compound & system & functional & remark & result \\
\hline
a-HfO$_2$ slab with 6.7 surface OH per nm² & HfCl4 adsorbed on a full inhibitor layer of methanethiol (bound by MeSH + OH* → CH3S* + H2O; 3.3 per nm²), 1.19 nm² supercell, gas pressure 10 Pa & transition-state theory on optB88-vdW//r²SCAN+rVV10 & not checked against measurements; one patch of a glass that a learned potential made; with estimated vibrations & base-10 logarithm of the equilibrium fractional coverage of the intact adsorbate at 250 °C, without reactions -0.2 \\
α-cristobalite SiO2(101) with 4.9 Cl per nm² & MoCl5 adsorbed, 1.63 nm² cell & r²SCAN+rVV10 & not checked against measurements & molecular adsorption energy (negative if bound) -0.39 eV \\
TiN (100), bare & RuO4 adsorbed on a full inhibitor layer of acetic acid (bound by AcOH → C2H3O2* + ½ H2; 5.6 per nm²), less one molecule per cell,, supercell area of 1.78 nm² & optB88-vdW//r²SCAN+rVV10 & not checked against measurements; its electronic state is in doubt & molecular adsorption energy (negative if bound) -4.70 eV \\
W (110), bare & reaction C4H10N* + H2 → BuNH2 + H* at a full inhibitor layer of butylamine (bound by BuNH2 → C4H10N* + ½ H2; 6.1 per nm²), supercell area of 1.48 nm² & rev-vdW-DF2//r²SCAN+rVV10 & r2SCAN+rVV10 missed its lab check on layers' densities and losses; a higher saddle may lie on the way & ΔE‡ relative to the separated reactants 0.51 eV; maximum barrier from a local minimum on the reaction path 1.79 eV \\